At the DFT-PBEsol level, Mg2Ge2Se2STe3 (No. 8) (remark: doubtful: the cell and its end members may not have kept one structure) shows an enthalpy of mixing ΔH_mix from the Cm end members Mg2Ge2Se3Te3 and Mg2Ge2S3Te3 of -10.65 meV atom⁻¹.